Computed values

| Formula | Space group | System | Theory | Remark | Result |
|---|---|---|---|---|---|
| CH₂C(a) → CH₂(a) + C(a), Ni₂Al₃(10-11), Al termination | - | - | rev-vdW-DF2 | - | C–C distance at the transition state (breaking bond) 2.53 Å; magnitude of the TS imaginary frequency with the slab atoms held fixed 327 cm-1; q_Bader(ads) at the TS -3.26 e; ZPE correction to the forward barrier -0.08 eV |
| hexagonal GaN | - | Be at an interstitial site neighboring Mn on the Ga site, charge +1, spin 5/2, about Cs symmetry | r2SCAN on HSE06 geometries | - | N↑ − N↓ summed over all Be atoms 0.03 electrons; N↑ − N↓ summed over all Ga atoms 0.13 electrons; N↑ − N↓ summed over all Mn atoms 4.42 electrons; N↑ − N↓ summed over all N atoms 0.42 electrons |
| gas-phase dissociation ScCp2(SH) → ScCp(SH) + Cp | - | - | B2GP-PLYP-D3(BJ)//ωB97X-D3(BJ) | not checked against measurements | bond dissociation energy D_0 4.66 eV |
| amorphous Ga-Zn oxide (Ga:Zn = 2:1) | - | Zn atom (bonded to 5 O; to 4 O without the defect; 2.58 Å from the defect) at interstitial H (charge +1; as a hydroxyl; nearest metals Ga at 2.3 Å, Zn at 2.6 Å, Zn at 2.6 Å, Ga at 3.1 Å and Zn at 3.1 Å) | r2SCAN meta-GGA | not checked against measurements; a learned potential made the glass; without the cell's charged background, about 0.2 eV higher per unit of positive charge; with the core hole its sign may differ | ΔEB(Zn 1s, initial state) with respect to the pristine-film Zn average 0.24 eV; Zn 1s binding energy shift without final-state effects, relative to the same atom in the absence of the defect -0.07 eV |
| 4H-SiC | - | F at an interstitial site neighboring Al on the Si site, 4H polytype, charge -1, spin 1/2, on the hexagonal site of Si, about C1 symmetry, nucleus: C with 4 Si at 1.87 to 1.89 Å, 2.81 Å from the atom with the most spin | PBEsol on HSE06 geometries | this charge is never the stable one | A_iso(¹³C) 19.7 MHz; dipolar ¹³C hyperfine coupling constant T (A∥ = a_iso + 2T) 6.59 MHz; spin density integrated over the atom's Voronoi cell 0.063 electrons |
| pristine Pd(111) | - | ordered monolayer of the amine C18H39N (R-NH2 → RNH2*, R = octadecyl), 5.09 molecules per nm², 1 per cell | BEEF-vdW on rev-vdW-DF2 geometries | this kind of calculation missed its lab check; r2SCAN+rVV10's magnetism here may be an artefact; such changes were mostly too negative | work function shift ΔΦ on coating -3.16 eV |
| clean monoclinic HfO₂(001) surface | - | C atom (bonded to 2 O, and to O and Hf of the surface) of intact adsorbed CO2, coverage 0.95 per nm² | r2SCAN ΔSCF on r2SCAN+rVV10 geometries | not checked against measurements; the surface is metastable, as it has a lower form; less sure, as electrons probably drifted into a level that the hole pulls down | carbon 1s core-electron binding energy shift (ΔCEBE) from C bonded to 2 O in gaseous CO₂ -1.77 eV; final-state contribution to the C 1s core-level shift relative to C bonded to 2 O in gas-phase CO₂ -2.92 eV |
| glassy InGaZnO₄ | - | O vacancy holding one H (charge 0; as H on metal; the missing O was bonded to 1 In, 1 Ga and 2 Zn; nearest metals Ga at 2.0 Å, Zn at 2.2 Å, In at 2.3 Å, Zn at 2.4 Å and In at 3.5 Å) | HSE06 hybrid DFT | not checked against measurements; a learned potential made the glass; it may ionize in a larger cell | energy relative to the average of the two neighboring charge states (positive if this form is never stable) 0.92 eV |
| gaseous CI4 | - | name: tetraiodomethane | G0W0@ωB97X-D3(BJ)//ωB97X-D3(BJ) | not checked against measurements | vertical ionization energy from occupied level 6 (counted from the HOMO, degenerate levels as one) 21.7 eV; vertical ionization energy from occupied level 7 (counted from the HOMO, degenerate levels as one) 25.0 eV |
| amorphous In-Ga-Zn oxide (In:Ga:Zn = 2:1:2) | - | O atom (bonded to 1 In, 1 Ga and 2 Zn; 3.18 Å from the defect) at interstitial H (charge -1; as H on metal; nearest metals Zn at 1.7 Å, Zn at 1.8 Å, In at 3.0 Å, Ga at 3.0 Å and In at 3.2 Å) | r2SCAN meta-GGA | such values missed their lab check; a learned potential made the glass; usually not the lowest form at this charge | oxygen-17 quadrupolar coupling C_Q 2.93 MHz; asymmetry ηQ of the quadrupole coupling tensor 0.63 |
| C1 W2 | P-31m, #162 | Ta on the W site | optB86b-vdW on r2SCAN geometries | not checked against measurements | dissolution energy of Ta with elemental bulk Ta and W as reference states -1.04 eV |
| amorphous InZnO_x (In/Zn = 1/5) | - | O atom (of a hydroxyl; neighbours Zn at 1.97 Å (which has 5 O), Zn at 2.05 Å (5 O), Zn at 2.09 Å (5 O); H at 0.969 Å; 0.97 Å from the defect) at interstitial H (charge +1; as a hydroxyl; nearest metals Zn at 2.4 Å, Zn at 2.5 Å, Zn at 2.5 Å, Zn at 2.6 Å and Zn at 2.6 Å) | r2SCAN meta-GGA | not checked against measurements; a learned potential made the glass; includes a lasting rearrangement of the glass; without the cell's charged background, about 0.2 eV higher per unit of positive charge; with the core hole its sign may differ | ΔEB(O 1s, initial state) with respect to the pristine-film O average 0.49 eV; O 1s binding energy shift without final-state effects, relative to the same atom in the absence of the defect 1.02 eV |
| reaction MoCp2Cl2* → Mo(cyclo[CCHCHCHCH])CpCl2* + H* on Mo(110) precovered with 9.1 CO per nm² | - | 1.75 nm² cell | harmonic transition-state theory on rev-vdW-DF2 | this method missed its lab check on clean surfaces' barriers; any barrier to entering the layer is left out; may be too fast, as any rise to the separated fragments isn't counted | log10(reaction probability per collision from the gas) at 300 °C, site blocking by the layer ignored 0.0 |
| rhombohedral YOF | R-3m | Er on Y's site | HSE06 hybrid DFT | - | minimum Er–O interatomic distance in charge state 0 2.26 Å; displacement of Er from the lattice site in charge state 0 0.01 Å; minimum Er–O interatomic distance in charge state -1 2.26 Å; displacement of Er from the lattice site in charge state -1 0.06 Å; minimum Er–O interatomic distance in charge state -2 2.25 Å; displacement of Er from the lattice site in charge state -2 0.13 Å |
| an O vacancy near the interface of amorphous Y2O3 on amorphous SiO2 | - | 5.3 Å into the amorphous Y2O3 from interface 1, at a site bonded to 3 Y | HISS | one site in one model; a lower structure may be missing; the same calculation in HSE06 missed its lab check | ε(+2/+1) − E_VBM, a-Y₂O₃ 4.08 eV |
| amorphous Ga-Zn oxide (Ga:Zn = 1:1) | - | O atom (bonded to 2 Ga and 1 Zn; 1.61 Å from the defect) at interstitial H (charge -1; as a hydroxyl; nearest metals Zn at 2.2 Å, Zn at 2.4 Å, Ga at 2.5 Å, Ga at 3.0 Å and Ga at 3.0 Å) | LAK on r2SCAN geometries | such values missed their lab check; a learned potential made the glass; metals trap two of the electrons; includes a lasting rearrangement of the glass | oxygen-17 quadrupolar coupling C_Q -3.61 MHz |